Simulation summary

Q: What does r²SCAN+rVV10 give for the reaction Ta-N + HCl → Ta-Cl + H-N of one molecule with one Ta-N bond in non-crystalline Ta3N5 (at one 2.04 Å bond picked as typical, with the attacked Ta bonded to 5 N, and the leaving N to 4 Ta at angles of 97°, 98° and 140° to the bond, in the product) (remark: a learned potential made the glass; other bonds change too; the molecule splits at another bond first; the attacked bond doesn't fully break)?
A: The net Bader charge of the tantalum atom under attack is 2.56 e, the Bader charge q(N) of the leaving atom is -1.60 e, the net atomic charge of the molecule's Cl from Bader analysis is -0.64 e and the Bader charge of the transferred hydrogen is 0.47 e.